{"formula": "tetragonal BaCdAsF", "sg": "P4/nmm", "case": "+1.5% axial strain in the [001] direction", "xc": "r²SCAN", "electron effective mass m* [m0]": 0.26}
{"formula": "V7Sn", "sg": "I4/mmm", "xc": "MS1", "ΔEf [eV per atom]": -0.09}
{"formula": "monoclinic YNi7Al4 intermetallic", "sg": "Pm", "xc": "rMS-RPBEl", "theoretical E_gap [eV]": 0.00}
{"formula": "tetragonal Zr4CrMn3 intermetallic", "sg": "P4/mmm", "case": "lattice parameters set to Mo4CrMn3 values", "xc": "r²SCAN", "N(E) within ~0.2 eV of EF [states/eV per atom]": 1.073}
{"formula": "BaSr2Ca3", "sg": "P4/mmm", "case": "+2% biaxial strain in the (100) plane", "xc": "r²SCAN", "length of lattice vector c [angstrom]": 13.84, "volumetric mass density [g/cc]": 2.334, "mean nearest-neighbor separation [angstrom]": 4.031, "d_min(Sr–first shell) [angstrom]": 4.004, "maximum first-shell bond length around strontium [angstrom]": 4.852, "strain perpendicular to the (100) plane [%]": -3.563}
{"formula": "cubic TaIrCu4 intermetallic", "sg": "F-43m", "xc": "HSE06", "N(E) within ~0.2 eV of EF [states/eV per atom]": 0.076}
{"formula": "NaBa2O6At", "sg": "Fm-3m", "xc": "GGA-PBEsol", "remark": "doubtful", "one-third of the trace of the high-frequency dielectric tensor": 4.037, "directionally averaged long-wavelength refractive index": 2.009}
{"formula": "tetragonal Y2ZnIn intermetallic", "sg": "P4/mmm", "xc": "BEEF-vdW", "average volume per atom [A^3/atom]": 24.9}